Q: What does DFT-r2SCAN give for In<sub>3</sub>AsO<sub>7</sub> (space group P2<sub>1</sub>/m)?
A: The bulk elastic modulus is 188 GPa.

Q: What does DFT-r2SCAN give for Ge15TcTe8Se8 (space group P1)?
A: The bulk elastic modulus is 31 GPa.

Q: What does r²SCAN, against HSE06's band edges give for an interstitial As atom in alpha-zirconium tungstate?
A: The depth of the donor charge transition level from the CBM is 1.86 eV, the acceptor transition level relative to the valence band maximum is 4.35 eV and the deepest defect level measured from the nearest band edge is 2.02 eV.

Q: What does DFT-r2SCAN give for the (001) surface of Fe2Ni9Cu (space group P4/mmm)?
A: The specific surface energy is 2.30 J/m².